Simulation summary

We ran DFT-LDA on Fe3Co4Ge (P4/mmm) (at 8 GPa) and found that its average DOS within approximately ±0.2 eV of the Fermi level is 0.970 states/eV per atom, its spin polarization P close to the Fermi level is -60.44 % and its largest single-site spin moment (m_max) is 2.710 μB.

When Al3Cu5 (Cmmm) is calculated with hybrid DFT (HSE06), the average DOS within approximately ±0.2 eV of the Fermi level is 0.189 states/eV per atom.

We ran DFT-LDA on Rh3NiGa2 (P2/m) (on the lattice of Rh3PtGa2) and found that its average DOS within approximately ±0.2 eV of the Fermi level is 1.025 states/eV per atom and its largest single-site spin moment (m_max) is 0.000 μB.

We ran hybrid DFT (HSE06) on MgCa3O (Pm-3m) (in the Ba3MgO lattice) and found that its average DOS within approximately ±0.2 eV of the Fermi level is 0.388 states/eV per atom.

We ran DFT (PBEsol) on TaSrN2 (R-3m) (in the CaTaN2 lattice) and found that its average DOS within approximately ±0.2 eV of the Fermi level is 0.319 states/eV per atom, its Fermi-surface average of vF is 6.084 10⁵ m/s, its isotropically averaged Drude plasma energy is 5.555 eV, its bare in-plane plasma frequency ωp,ab is 5.817 eV, its intraband plasma frequency ωp (E ∥ c) is 4.991 eV and its ρ0λ averaged over transport directions is 10.94 10⁻¹⁶ Ω m².

We ran r2SCAN+SOC on PtCoH6 (R-3) and found that its average DOS within approximately ±0.2 eV of the Fermi level is 0.075 states/eV per atom, its largest single-site spin moment (m_max) is 1.029 μB and its maximum on-site orbital magnetic moment (absolute value) is 0.019 μB.

We ran DFT (r2SCAN) on AuNiY2C (P4/mmm) and found that its average DOS within approximately ±0.2 eV of the Fermi level is 0.608 states/eV per atom, its isotropically averaged Drude plasma energy is 4.623 eV, its bare in-plane plasma frequency ωp,ab is 3.973 eV, its intraband plasma frequency ωp (E ∥ c) is 5.704 eV, its ρ0λ averaged over transport directions is 11.87 10⁻¹⁶ Ω m² and its bulk resistivity × MFP, basal plane is 16.49 10⁻¹⁶ Ω m².

When RhSc4Mg3 (P4/mmm) is calculated with hybrid DFT (HSE06), the average DOS within approximately ±0.2 eV of the Fermi level is 0.440 states/eV per atom and the largest single-site spin moment (m_max) is 0.395 μB.

We ran OFR2 on Ti3Te (Pm-3m) and found that its average DOS within approximately ±0.2 eV of the Fermi level is 1.287 states/eV per atom, its Fermi-surface average of vF is 2.474 10⁵ m/s and its energy relative to the Pm-3n phase is 46.79 meV atom⁻¹.

When Sn3AgBa (I4mm) is calculated with vdW-DF, the average DOS within approximately ±0.2 eV of the Fermi level is 0.361 states/eV per atom.

When Ir2MoTi3 (Cmmm) (-1% biaxial strain parallel to (001)) is calculated with OFR2, the average DOS within approximately ±0.2 eV of the Fermi level is 0.436 states/eV per atom, the total energy per atom referenced to zero strain is 3.179 meV atom⁻¹ and the average of the two in-plane principal stresses (tension taken as positive) is -3.260 GPa.

When ZrSe3 (P21/m) (-1.5% biaxial strain parallel to (001)) is calculated with rVV10, the average DOS within approximately ±0.2 eV of the Fermi level is 0.105 states/eV per atom, the total energy per atom referenced to zero strain is 4.289 meV atom⁻¹ and the average of the two in-plane principal stresses (tension taken as positive) is -1.830 GPa.

When Al5NAs4 (Imm2) (in the Ga5NAs4 lattice) is calculated with DFT-LDA, the average DOS within approximately ±0.2 eV of the Fermi level is 0.015 states/eV per atom.

We ran HSE12 on rhombohedral Bi (R-3m) (-0.8% biaxial strain in the (11-20) plane) and found that its average DOS within approximately ±0.2 eV of the Fermi level is 0.037 states/eV per atom.

We ran hybrid DFT (HSE06) on TaRu2Sb (P4/mmm) and found that its average DOS within approximately ±0.2 eV of the Fermi level is 0.528 states/eV per atom and its Fermi-surface average of vF is 4.888 10⁵ m/s.

When YZr2N3 (I4/mmm) (-0.5% biaxial strain in the (001) plane) is calculated with AM05, the average DOS within approximately ±0.2 eV of the Fermi level is 0.261 states/eV per atom, the total energy per atom referenced to zero strain is 1.283 meV atom⁻¹ and the average of the two in-plane principal stresses (tension taken as positive) is -2.878 GPa.

We ran r2SCAN+rVV10 on Ga2MnO4 (P-3m1) (remark: not the ground state) and found that its average DOS within approximately ±0.2 eV of the Fermi level is 0.238 states/eV per atom, its spin polarization P close to the Fermi level is 88.52 % and its largest single-site spin moment (m_max) is 4.285 μB. When Ga2MnO4 (spinel, Fd-3m) is measured, the ordered moment is 3.6 μB (for Mn, Mn2+ on tetrahedral A sites, neutron diffraction).

We ran DFT-LDA on Ni2ZrSc (Amm2) and found that its average DOS within approximately ±0.2 eV of the Fermi level is 0.734 states/eV per atom and its Fermi-surface average of vF is 3.188 10⁵ m/s.

When Sn2Cu2Ni3Co (Fmmm) (at p = 6 GPa) is calculated with r2SCAN+SOC, the average DOS within approximately ±0.2 eV of the Fermi level is 0.405 states/eV per atom.

When α-IrV (+1.2% axial strain in the [010] direction) is calculated with WC, the average DOS within approximately ±0.2 eV of the Fermi level is 0.666 states/eV per atom and the Fermi-surface average of vF is 2.706 10⁵ m/s.

When NiPd2CoFe2 (P4mm) is calculated with MS1, the average DOS within approximately ±0.2 eV of the Fermi level is 0.748 states/eV per atom, the spin polarization P close to the Fermi level is -56.30 % and the largest single-site spin moment (m_max) is 3.115 μB.

We ran WC on Ga2Zn2LuSr (P-3m1) and found that its average DOS within approximately ±0.2 eV of the Fermi level is 0.413 states/eV per atom.

When Zr2PdAuCu2In2 (P-4m2) is calculated with hybrid DFT (HSE06), the average DOS within approximately ±0.2 eV of the Fermi level is 0.183 states/eV per atom.

When NbSr2O4 (I4/mmm) (-1% axial strain in the [110] direction) is calculated with hybrid DFT (HSE06), the average DOS within approximately ±0.2 eV of the Fermi level is 0.287 states/eV per atom, the total energy per atom referenced to zero strain is 0.526 meV atom⁻¹ and the σ_uniaxial (tensile > 0) is -1.153 GPa.